According to dielectric-dependent range-separated hybrid r2SCAN, P on Se's site in free-standing monolayer MoSSe (Janus 2H) has a stable defect charge q (EF = midgap) of -1 e, a q_max (stable charge states) of 0.00 e and a smallest stable q (signed) of -1 e.
According to rev-vdW-DF2, V_MoV_S vacancy complex on adjacent sites in freestanding monolayer 2H-MoS₂ has a stable defect charge q (EF = midgap) of 0.00 e.
At the HSE06 level, S on Pt's site in free-standing monolayer 1T-PtS2 (remark: a charge is only barely stable) shows a stable defect charge q (EF = midgap) of 0.00 e, a q_max (stable charge states) of 1 e and a smallest stable q (signed) of -1 e.
At the HSE06 level, Hf on W's site in free-standing monolayer 2H-WSe2 shows a stable defect charge q (EF = midgap) of -1 e, a q_max (stable charge states) of 0.00 e and a smallest stable q (signed) of -2 e.
At the rev-vdW-DF2 level, an adatom of Hf on free-standing monolayer h-BN shows a stable defect charge q (EF = midgap) of 0.00 e.
According to HSE06, interstitial Ti inside the layer in free-standing monolayer 2H-MoTe2 has a stable defect charge q (EF = midgap) of 0.00 e, a q_max (stable charge states) of 0.00 e and a smallest stable q (signed) of -1 e.
According to rev-vdW-DF2, Co adatom on a freestanding 2H-WS₂ monolayer has a stable defect charge q (EF = midgap) of 0.00 e.
According to dielectric-dependent range-separated hybrid r2SCAN, O on Se's site in free-standing monolayer InSe has a stable defect charge q (EF = midgap) of 0.00 e and an exclusively stable charge state of 0.00 e.